DFT results

1. the gas-phase dissociation BMe3(NCMe)⁺ → BMe2(NCMe) + CH3⁺, NCMe: acetonitrile: ωB97M-V//ωB97X-D3(BJ) (remark: not checked against measurements) dissociation energy at 0 K 4.29 eV
2. an isolated pair of neutral Zr and Os atoms, lowest electronic state found, relative to the separate atoms: scalar-relativistic Hartree-Fock (remark: not checked against measurements; lacks spin-orbit coupling, which matters here) interaction energy (1.8 Å apart) 2.967 eV, interaction energy (2 Å apart) 0.832 eV
3. amorphous InGaZnO4, In atom (bonded to 6 O; 3.70 Å from the defect) at interstitial H (charge -1; as H on metal; nearest metals In at 1.8 Å, Zn at 2.0 Å, Ga at 2.9 Å, Ga at 3.0 Å and Ga at 3.2 Å): DFT (r2SCAN) (remark: not checked against measurements; a learned potential made the glass; usually not the lowest form at this charge; includes a lasting rearrangement of the glass; without the cell's charged background, about 0.2 eV higher per unit of positive charge; with the core hole its sign may differ) initial-state In 1s binding-energy shift (relative to its element's mean in the defect-free film) -0.27 eV, initial-state In 1s binding-energy shift (relative to the same atom without the defect) -0.06 eV
4. the 180° domain wall on (10-10) in wurtzite Ga0.833In0.167N, the zigzag inversion boundary IDB*, one random arrangement of 216 sites: LDA on r2SCAN+rVV10 geometries (remark: not checked against measurements) wall energy 316 mJ/m², mean barrier for the wall to move one step, held flat 564 mJ/m²
5. aqueous cleavage of the Si-O bond of Si(CH3)3-OSi(OH)3 (a cluster model of a silylated oxide or low-k film) by H2SO4, 3 more waters included explicitly, 1 mol dm⁻³ etchant with its components already associated, proceeds directly with no adduct: r2SCAN-D4/SMD//B3LYP-D4 (remark: this method missed its lab check; the change with temperature is unreliable) log10 of the Eyring rate per bond in s⁻¹ (80 °C, 1 mol/L of preassociated etchant) -4.2, log10 of the Eyring rate per bond in s⁻¹ (160 °C, 1 mol/L of preassociated etchant) -2.8
6. gaseous In(MeCp)3: PBE0-D3(BJ) dipole moment 0.65 D, HOMO energy -5.98 eV, theoretical HOMO-LUMO gap 4.72 eV, zero-point energy 869.9 kJ/mol, standard entropy at 298 K 627 J/(mol K), harmonic wavenumber of the strongest infrared band 828 cm-1
7. monoclinic hafnium dioxide, Rh in an interstitial position, overall spin moment 1 μB when the defect charge is 0, 0 μB when it is -1: HISS (remark: one charge is never the lowest (negative U); a lower electronic state was found; such values missed their lab check) vertical photoionization energy (electron release from charge -1) 2.95 eV
8. MgPd$_{5}$P (P4/mmm), crystal structure from r2SCAN: r2SCAN with spin–orbit coupling + Boltzmann transport with a constant relaxation time (remark: the same calculation in r2SCAN missed its lab check on Hall coefficients for a constant mean free path; the mean Hall coefficient's sign depends on the scattering that is assumed) ordinary weak-field Hall coefficient at 295 K (negative if electron-like) (field along a) 1.03 ×10⁻¹⁰ m³/C, ordinary weak-field Hall coefficient at 295 K (negative if electron-like) (field along c) -3.46 ×10⁻¹⁰ m³/C, ordinary weak-field Hall coefficient at 295 K (negative if electron-like) (averaged over directions) -0.467 ×10⁻¹⁰ m³/C